Computed values

We ran PBEsol on r²SCAN+rVV10 geometries on perovskite SrTiO3:Bi,Li (1 Bi_Sr + 1 Li_Sr per 8 f.u.) (most stable configuration found, fully relaxed, P4mm symmetry, pseudocubic a ≤ b ≤ c) (remark: this method missed its lab check) and found that its ε_∞ along a is 6.07, its bb component of the electronic dielectric tensor is 6.07 and its clamped-ion dielectric constant in the c direction is 5.54.
We ran PBE0-D3(BJ) on r²SCAN+rVV10 geometries on the reaction Y-O + HF → Y-F + H-O of one molecule with one Y-O bond in Y2O3 (amorphous) (at one representative 2.19 Å Y–O bond, attacked Y coordinated by 6 O, leaving O by 4 Y at 107°, 110° and 133° to that bond) (remark: the same calculation in r2SCAN+rVV10 missed its lab check on reaction energies; a learned potential made the glass; other bonds change too; the search is unsure in glasses with a metal; the molecule falls apart with no barrier; the attacked bond doesn't fully break) and found that its Δ_rE relative to the infinitely separated molecule and glass, negative if exoergic is -1.18 eV.
We ran LDA on wurtzite-type AlN with calcium substituted on 16.7% and hafnium on 16.7% of the cation sites ((0001) film, -3% epitaxial strain, one Al32Ca8Hf8N48 SQS supercell, single-domain state) (remark: not checked against measurements) and found that its elastic stiffness C11 is 284 GPa, its elastic stiffness C12 is 147 GPa, its elastic stiffness C13 is 131 GPa, its elastic stiffness C33 is 283 GPa and its elastic stiffness C44 is 59 GPa.
When a ruthenium interstitial defect in monoclinic hafnium dioxide (spin state with total moment 2 μB for defect charge +2 and 1 μB for defect charge +1) is calculated with HSE06 (remark: the spin is unsure; such values missed their lab check), the photoluminescence linewidth at 0 K for recombination of a conduction-band electron with the defect in charge state +2 is 0.51 eV.
When gaseous Mn(EtCp) (name: (ethylcyclopentadienyl)manganese) is calculated with binary-encounter-Bethe (BEB) theory on Hartree-Fock orbitals with an ωB97M-V threshold (remark: not checked against measurements; Hartree-Fock's electronic state may differ from DFT's), the electron-impact ionisation rate coefficient for Maxwellian electrons at kT = 2 eV is 1.7e-15 m³/s, the electron-impact ionisation rate coefficient for Maxwellian electrons at kT = 3 eV is 8.2e-15 m³/s, the electron-impact ionisation rate coefficient for Maxwellian electrons at kT = 5 eV is 3.7e-14 m³/s and the electron-impact ionisation rate coefficient for Maxwellian electrons at kT = 10 eV is 1.5e-13 m³/s.
When HfO2, polar orthorhombic Pca21 structure, O sublattice 4.69% vacant with no charge compensation (Hf32O61 cell at zero stress, coherent polarization reversal along the Pbcm pathway, O ions moving across the cation planes) is calculated with HSE06 on r²SCAN+rVV10 geometries, the calculated energy band gap (at the transition state) is 2.2 eV.
When a magnesium dopant on an aluminum site in alpha-aluminium oxide [R-3c] (q = -1, defect density 1×10²⁰ cm⁻³, without phonon-carrier scattering, orientational average) is calculated with PBEsol (partly with r²SCAN force constants) + T-matrix and Boltzmann transport (remark: the same calculation in r2SCAN missed its lab check on dopants that give free carriers), the lattice thermal conductivity κ_L at 300 K in the mass-only approximation for defect scattering is 36.4 W m-1 K-1.
When a C atom (bonded to H, 2 C and Mo; one of 12 alike) of gaseous bis(benzene)molybdenum (Mo(C6H6)2) (free molecule) is calculated with r²SCAN on r²SCAN+rVV10 geometries, the net Bader charge of the carbon atom in the ground state is -0.17 e and the net Bader charge of the core-ionized carbon atom, core-hole charge included is -1.26 e.
When the aqueous-phase oxidation of Ge(SiH3)2F-SiH3 (a model cluster for SiGe) with H2O2 at the Ge-Si bond (3 additional explicit water molecules, 1 M etchant, stepwise oxidation) is calculated with ωB97M-V/SMD//B3LYP-D4 (remark: this method missed its lab check), the electronic energy of the entrance-channel complex relative to the separated-reactant asymptote is -34.7 kJ mol⁻¹, the electronic energy of TS1 (Si–O bond formation and 2 H transfers) relative to the separated reactants is 31.8 kJ mol⁻¹, the electronic energy of the intermediate relative to the separated reactants (with the bond whole) is 24.8 kJ/mol, the electronic energy of the second transition state relative to the separated reactants (Ge-O forms, Ge-Si breaks, O-O breaks and 2 H transfers) is 40.2 kJ/mol and the E_el(product complex) − E_el(separated reactants) is -482.2 kJ mol⁻¹.
We ran r²SCAN+rVV10 on MoCl5 adsorbed on a full inhibitor layer of acetylacetone (enol) (bound by Hacac → C5H7O2* + ½ H2; 2.4 per nm²), less one molecule per cell, on bare platinum(111) (surface cell area 1.67 nm²) and found that its closest Cl···Pt contact, Cl of the molecule to Pt of the surface is 2.41 Å, its closest Mo···Pt contact, Mo of the molecule to Pt of the surface is 2.51 Å, its height of the precursor's Mo relative to the undisturbed layer's topmost non-H atom is -1.0 Å and its q_Bader of the adsorbed molecule is -0.70 e.
We ran HSE06 on substrate-free 1L 2H-WS2 with one Sc adatom (remark: not checked against measurements) and found that its neutral defect formation energy (hcp scandium reference) is 2.52 eV.
When NaTl-type LiZn [Fd-3m] is calculated with RPBE (remark: not checked against measurements), the ρ₀λ product (constant mean free path approximation) is 9.01 ×10⁻¹⁶ Ω m².
When HCN adsorbate on NiSi2(111), Si-terminated is calculated with rev-vdW-DF2, the nearest surface Si distance from adsorbate C is 2.01 Å, the nearest surface Si distance from adsorbate N is 1.79 Å, the adsorbate C–H bond length is 1.10 Å and the adsorbate C–N bond length is 1.28 Å.
We ran HISS on one F atom replacing one O atom in amorphous In-Ga oxide (In:Ga atomic ratio 3:1) (E_F at the CBM, chemical potentials referenced to ½F2 and ½O2) (remark: a learned potential made the glass; not checked against measurements; some sites trap no further electrons; some of its traps are shallow in r2SCAN, and may ionise in a larger cell) and found that its std. dev. of formation energy over sites, q = -1 is 0.73 eV.
We ran r²SCAN ΔSCF on r²SCAN+rVV10 geometries on a Cl atom (in Cl4Si2; bonded to Si; one of 2 alike) of reacted Si2Cl6 (split into Cl4Si2 (on O and Ru) and 2 × Cl (on Ru)) on O(2×2)/Ru(0001) surface with hcp-site O at 1/4 ML coverage (coverage = 0.99/nm2) (remark: not checked against measurements; other products may be lower) and found that its chemical shift of the chlorine 2p3/2 binding energy relative to chlorine bonded to silicon in Si2Cl6 vapour, corrected by adding the work function of the adsorbate-free surface is -2.52 eV, its initial-state Cl 2p3/2 chemical shift referenced to Si-bonded Cl in the free Si2Cl6 molecule, after adding the surface's pre-adsorption work function is -0.37 eV and its final-state relaxation contribution to the Cl 2p3/2 chemical shift from chlorine bonded to silicon in the free Si2Cl6 molecule, vacuum-referenced by adding the adsorbate-free surface's work function is -2.15 eV.
When NbRu [P4/mmm] (r2SCAN structure) is calculated with HSE06 (remark: the lattice has imaginary phonons at 295 K in one or more functionals), the average Fermi velocity is 6.55 ×10⁵ m/s.
We ran r²SCAN+rVV10 on an anatase cell of 16 TiO2 units with 1 Ca and 2 Ta occupying Ti positions (most stable configuration found, fully relaxed cell, P1 symmetry, ideal anatase axes with a ≤ b) (remark: not checked against measurements; the cell is polar, so this may be a frozen ferroelectric's response; includes local shifts around the defects) and found that its ionic polarisation (point-charge model, formal valences) is 1.6 μC/cm2.
When thermal ALD of Al3Sc on Al/Sc-terminated Al3Sc(111) from ScCp3, then AlCl3, then H2 (doses: 10 Pa for 2 s then 100 Pa for 10 s then 100 Pa for 10 s, with 5 s purges) is calculated with a mean-field microkinetic model on rev-vdW-DF2 (worse than guessing on published processes) (remark: this model missed its lab check; the precursor already loosens a ligand as it lands; the model has no sink for the precursor's carbon, so any that stays limits growth; saturation is unsure, as dense layers rebuild the surface; no growth of Al3Sc, with solid ScCl3 favoured; that may be false, as this functional puts deposition too far uphill), the net Al deposition per ALD cycle at 100 °C is 0.00 atoms/nm² and the net Sc deposition per ALD cycle at 100 °C is 0.00 atoms/nm².
When substitutional mercury in germanium-I (spin state with total moment 2 μB for defect charge 0 and 1 μB for defect charge -1) is calculated with HSE06 (remark: the spin is unsure; less sure for a partly filled level; depends on the cell's size; such values missed their lab check), the relaxation energy in charge state 0, from the equilibrium geometry of charge state -1 is 0.03 eV, the HR factor, q = 0, starting at the q = -1 geometry is 2.5, the effective phonon energy at charge 0, 0/-1 configuration coordinate is 13 meV, the relaxation energy in charge state -1, from the equilibrium geometry of charge state 0 is 0.04 eV, the HR factor, q = -1, starting at the q = 0 geometry is 2.9 and the effective phonon energy at charge -1, 0/-1 configuration coordinate is 15 meV.
When H3PO4-facilitated water attack on cluster-modeled SiO2 (Si(OH)3-OSiF3) with Si-O bond rupture in an aqueous medium (3 additional explicit water molecules, 1 M etchant, associative mechanism) is calculated with r²SCAN-D4/SMD//B3LYP-D4 (remark: this method missed its lab check; the change with temperature is unreliable), the log₁₀(k_TST/s⁻¹) per bond (80 °C, [etchant] = 1 M) is 0.9 and the log₁₀(k_TST/s⁻¹) per bond (160 °C, [etchant] = 1 M) is 0.9.
When the initial uptake of bis(ethylcyclopentadienyl)ruthenium after the inhibitor hexanethiol (100 Pa; a layer with a one-molecule gap in each cell wherever it stays) on bare Cu(111) vs. methylated amorphous SiO2 standing in for SiOCH, σ(Si-CH3) = 2.8 nm⁻², σ(OH) = 1.4 nm⁻² (under 10 Pa of precursor) is calculated with transition-state theory on optB88-vdW//r²SCAN+rVV10 (no better than guessing on published processes) (remark: r2SCAN+rVV10 missed its lab check on sticking probabilities; first steps on ideal surfaces, not a film's selectivity; one patch of a glass that a learned potential made; the slab may have a lower form; this approach missed its lab check on selectivity; uptake on Cu(111) is rough; uptake on SiOCH may be too high), the lg of the substrate-to-substrate uptake rate ratio, Cu(111) divided by SiOCH, T = 250 °C is -10.7.
We ran r²SCAN+rVV10 on layered hexagonal Al0.75Sc0.25N doped with 16.7 cat% Y, held flat (Al28Sc12Y8N48 SQS supercell, one configuration, coherent with wurtzite (0001) at -3% biaxial strain) (remark: not checked against measurements) and found that its film energy relative to the wurtzite-type film is 422.0 meV per formula unit.
When substitutional aluminum next to substitutional aluminum in c-elemental silicon (global-minimum configuration found for each charge state) is calculated with r2SCAN (remark: the pair may not be bound), the algebraically smallest eigenvalue of P_ij, the elastic dipole tensor, in the -2 charge state with E_F at the valence-band edge (positive if the crystal expands) is 6.3 eV, the median eigenvalue of P_ij for q = -2 and E_F = E_v (positive = lattice expansion) is 6.6 eV and the largest principal value of the elastic dipole tensor in charge state -2 with the Fermi level at the VBM (positive for lattice expansion) is 6.6 eV.
When Sn-site P in free-standing 1T-SnS2 single layer is calculated with dielectric-dependent range-separated hybrid r²SCAN (remark: the defect holds the carrier little better than the perfect sheet does; such values missed their lab check), the charge-state transition level (+/2+) referenced to the VBM is 0.15 eV, the charge-state transition level (+/2+) under the CBM is 3.44 eV and the charge-state transition energy E(+2/+1) on the absolute vacuum scale is -7.88 eV.